Within HSE06 with spin-orbit coupling, Cu2HgSiTe2S2 (C2) is found to have a difference between the direct and fundamental band gaps (HSE06+SOC) of 0.00 eV and a SOC-induced band gap narrowing (HSE06) of 0.06 eV.
Within HSE06 with spin-orbit coupling, GaAsSe (Pbam) is found to have a difference between the direct and fundamental band gaps (HSE06+SOC) of 0.09 eV and a SOC-induced band gap narrowing (HSE06) of 0.01 eV.
Zr3Pt3Sb4 (I-43d) was studied in HSE06 with spin-orbit coupling, where its difference between the direct and fundamental band gaps (HSE06+SOC) equals 0.24 eV and its SOC-induced band gap narrowing (HSE06) equals 0.07 eV.
Within HSE06 with spin-orbit coupling, the Ba-Ca-Bi compound Ba2CaBi2 (Cmc21, #36) is found to have a difference between the direct and fundamental band gaps (HSE06+SOC) of 0.11 eV and a SOC-induced band gap narrowing (HSE06) of 0.42 eV.
Within HSE06 with spin-orbit coupling, MgHgSi2As4 (I-4) is found to have a difference between the direct and fundamental band gaps (HSE06+SOC) of 0.00 eV and a SOC-induced band gap narrowing (HSE06) of 0.07 eV.
CaCd2Sb2 (calcium cadmium antimonide) (P-3m1, #164) was studied in HSE06 with spin-orbit coupling, where its difference between the direct and fundamental band gaps (HSE06+SOC) equals 0.08 eV and its SOC-induced band gap narrowing (HSE06) equals 0.25 eV.
Within HSE06 with spin-orbit coupling, BiAuO2 (bismuth gold oxide) (P21/m, #11) is found to have a difference between the direct and fundamental band gaps (HSE06+SOC) of 0.64 eV and a SOC-induced band gap narrowing (HSE06) of 0.27 eV.
AgBiO2 (silver bismuth oxide) (P21/m, #11) was studied in HSE06 with spin-orbit coupling, where its difference between the direct and fundamental band gaps (HSE06+SOC) equals 0.62 eV and its SOC-induced band gap narrowing (HSE06) equals 0.08 eV.
Within HSE06 with spin-orbit coupling, In3AsP2 (Cc, #9) is found to have a difference between the direct and fundamental band gaps (HSE06+SOC) of 0.00 eV and a SOC-induced band gap narrowing (HSE06) of 0.06 eV.
Bi2SiO5 (Cmc21, #36) was studied in HSE06 with spin-orbit coupling, where its difference between the direct and fundamental band gaps (HSE06+SOC) equals 0.06 eV and its SOC-induced band gap narrowing (HSE06) equals 0.34 eV.
Within HSE06 with spin-orbit coupling, KBi2CuS4 (potassium bismuth copper sulfide) (Cmc21, #36) is found to have a difference between the direct and fundamental band gaps (HSE06+SOC) of 0.00 eV and a SOC-induced band gap narrowing (HSE06) of 0.78 eV.
Within HSE06 with spin-orbit coupling, NaTlS3 (sodium thallium sulfide) (Cmc21, #36) is found to have a difference between the direct and fundamental band gaps (HSE06+SOC) of 0.07 eV and a SOC-induced band gap narrowing (HSE06) of 0.04 eV.
InGeSe3 (P-31m, #162) was studied in HSE06 with spin-orbit coupling, where its difference between the direct and fundamental band gaps (HSE06+SOC) equals 0.33 eV and its SOC-induced band gap narrowing (HSE06) equals 0.02 eV.
Ag2HgGeTeS3 (Cm) was studied in HSE06 with spin-orbit coupling, where its difference between the direct and fundamental band gaps (HSE06+SOC) equals 0.06 eV and its SOC-induced band gap narrowing (HSE06) equals 0.00 eV.
Within HSE06 with spin-orbit coupling, Ba3Sn2O7 (I4/mmm) is found to have a difference between the direct and fundamental band gaps (HSE06+SOC) of 0.26 eV and a SOC-induced band gap narrowing (HSE06) of 0.00 eV.
Within HSE06 with spin-orbit coupling, Ca3Mg2Cu2P4 (calcium magnesium copper phosphide) (P-3m1, #164) is found to have a difference between the direct and fundamental band gaps (HSE06+SOC) of 1.02 eV and a SOC-induced band gap narrowing (HSE06) of 0.01 eV.
Within HSE06 with spin-orbit coupling, Bi2GeO5 (Cmc21, #36) is found to have a difference between the direct and fundamental band gaps (HSE06+SOC) of 0.16 eV and a SOC-induced band gap narrowing (HSE06) of 0.28 eV.
Within HSE06 with spin-orbit coupling, K2Ag4Se3 (C2/m) is found to have a difference between the direct and fundamental band gaps (HSE06+SOC) of 0.00 eV and a SOC-induced band gap narrowing (HSE06) of 0.02 eV.
BiScS3 (bismuth scandium sulfide) (R3c, #161) was studied in HSE06 with spin-orbit coupling, where its difference between the direct and fundamental band gaps (HSE06+SOC) equals 0.04 eV and its SOC-induced band gap narrowing (HSE06) equals 0.82 eV.
Within HSE06 with spin-orbit coupling, ZrSe2 (zirconium selenide) (P-3m1, #164) is found to have a difference between the direct and fundamental band gaps (HSE06+SOC) of 1.01 eV and a SOC-induced band gap narrowing (HSE06) of 0.16 eV.
Bi3Te2S (P-3m1, #164) was studied in HSE06 with spin-orbit coupling, where its difference between the direct and fundamental band gaps (HSE06+SOC) equals 0.00 eV and its SOC-induced band gap narrowing (HSE06) equals 0.01 eV.